Computed values

Within HSE06 ΔSCF on r²SCAN+rVV10 geometries, an O atom (in Cl3HMoO; bonded to H and Mo; accepting an H bond from O) of the adsorbed product of the step O-MoCl4* + H2O → O-MoCl3(OH)* + HCl (earlier: MoCl5 binds at O-H and loses Cl as HCl) on α-Al<sub>2</sub>O<sub>3</sub> (0001) (hydroxylated, bridging OH: 15.3 nm⁻²) (surface coverage 0.73 nm⁻²) (remark: not checked against measurements; the product may have lower forms) is found to have a core-level O 1s binding-energy shift (relative to O bonded to 2 H in gaseous H2O) of -4.22 eV.
Within r²SCAN ΔSCF, an O atom (neighbours Ga at 1.83 Å (which has 5 O), In at 2.10 Å (6 O), In at 2.15 Å (5 O)) in a-InGaZnO<sub>4</sub> obtained at a quenching rate of 3 K ps⁻¹ (pristine structure from quench run 7) (remark: not checked against measurements; a learned potential made the glass) is found to have a core-level O 1s binding-energy shift (relative to its element's mean in the defect-free film) of -0.66 eV.